Crystal	Symmetry	Case	Method	Remark	Result
3C-carborundum	F-43m, No. 216	Mg at the Si position, lowest-energy configuration for each charge state	DD-r2SCAN	not checked against measurements	trace of the relaxation volume tensor for q = -1, E_F at the VBM 7.8 Å^3; V_rel (q = -1, E_F = CBM) 8.1 Å^3; gradient of formation energy against tensile biaxial strain, (001) plane, charge -1, p-type limit (E_F at VBM) -154 meV/%; rate of change of the formation energy with uniaxial-stress tensile strain along [110], q = -1, Fermi energy at the valence band edge, lowest value over orientations -102 meV/%; maximum strain derivative of the defect formation energy over orientations, uniaxial tension along [110], charge state -1, Fermi level at the VBM -61 meV/%
ferroelectric orthorhombic hafnium dioxide	-	F at the O position neighboring the O vacancy, at the lowest point of the migration energy curve	r2SCAN	the pair may not be bound; a rival form or path lies close; not checked against measurements	trace of the relaxation volume tensor for q = +3, E_F at the VBM 2.2 Å^3; V_rel (q = +3, E_F = CBM) 7.6 Å^3